Calculated properties

According to PBEsol, MgSnO<sub>2</sub> (0 1 0) (No. 11) (3.5 Å thick layer) has an electron affinity of 3.02 eV.
According to r2SCAN+D3(BJ), an ultrathin sheet of InGaSeTe (No. 160) (layer number N = 1) has a cleavage energy of 0.26 J/m2.
According to PBEsol, Pb<sub>2</sub>AlNbO<sub>6</sub> (No. 123) has a calculated widest gap near the Fermi level of 0.664 eV and a calculated gap between filled and empty levels of 0.664 eV.
According to MACE-MPA-0 (machine-learned potential), V substituting for Si in CsCl-type SiRu (Pm-3m) (1 in 16) has a substitution energy of 0.17 eV.
At the PBE level, the (010) surface of GeSiO4 (Cmmm) (6.1 Å film) shows an electron affinity of 5.54 eV.
According to PET-OMat-S (machine-learned potential), TiMnSi<sub>2</sub> (No. 31) has a volume of 13.2 Å³/atom.
According to PET-OMat-S+D3(BJ) (machine-learned potential), a neutral vacancy on the selenium sublattice (V<sub>Se</sub>) (4-fold site) in a sheet of Bi<sub>2</sub>OSe<sub>2</sub> (relative to the pure elements, supercell of 20 atoms) has a formation energy of 1.14 eV.
According to PBEsol, a neutral vacancy on the indium sublattice (V<sub>In</sub>) in InAlO<sub>3</sub> (No. 155) (supercell size: 40 atoms) has a net spin moment of the cell of 3 μB and a largest spin moment on one atom of 0.280 μB.
At the LDA level, the (100) surface of NbAs (I41md) (6.9 Å film) (remark: doubtful: it includes the strain energy of another functional's geometry) shows a surface energy of 2.57 J/m2.
According to PBEsol, neutral interstitial silicon (Si<sub>i</sub>) in antifluorite Mg<sub>2</sub>Si (supercell size: 24 atoms) (remark: doubtful: the moment doesn't fit the electron count, so bands are partly filled on this k-mesh) has a net spin moment of the cell of 1.021 μB and a largest spin moment on one atom of 0.052 μB.
At the EAM (force field) level, Au<sub>2</sub>Cu (0001) (No. 164) (19.9 Å thick layer) shows a surface energy of 1.19 J/m2.
According to HSE06@PBE, GeZnSnO4 (Imma, #74) has a calculated band gap of 1.47 eV.
At the r2SCAN level, zircon-type LuVO<sub>4</sub> shows a highest zone-centre vibration of the computed cell of 922.4 cm⁻¹.
According to r2SCAN, Pt2Ni2SiGe3 (Pm) has a density of states within about 0.4 eV of the Fermi level of 0.317 states/eV per atom.
At the PBEsol level, AgCrS<sub>2</sub> (11-20) (No. 160) (3.5 Å thick layer) shows a surface energy of 0.52 J/m2.
At the HSE06@PBE level, MgZnS<sub>2</sub> (No. 8) shows a calculated band gap of 3.98 eV.